DFT results

Crystal & Symmetry & System & Method & Remark & Surface energy σ [J/m2] \\
\hline
orthorhombic CsAgZrTe$_3$ & Cmcm, no. 63 & (1 3 1)-oriented surface & r2SCAN+rVV10 & - & 0.42 \\
rhombohedral Li$_3$Ag$_3$Sn & R3m, no. 160 & (0001)-oriented surface & r2SCAN+rVV10 & - & 0.76 \\
cubic perovskite SrNbO$_3$ & - & (2 2 1)-oriented surface & r2SCAN+rVV10 & - & 1.63 \\
hexagonal BaAg$_2$Al$_3$ & P6/mmm, no. 191 & (11$\bar{2}$1)-oriented surface & r²SCAN & - & 0.88 \\
CrB-type VB & Cmcm, no. 63 & (0 1 0)-oriented surface & r²SCAN & - & 4.06 \\
Na2U2O7 & C2/m & (11-1) surface & r²SCAN & perhaps lowered by a distortion & 0.72 \\
Ca7CuZn24O32 & P1 & (1-11) surface & r²SCAN & - & 0.84 \\
trigonal Tl$_2$WO$_4$ & P$\bar{3}$m1, no. 164 & (0001)-oriented surface & r²SCAN & may be polar & 0.36 \\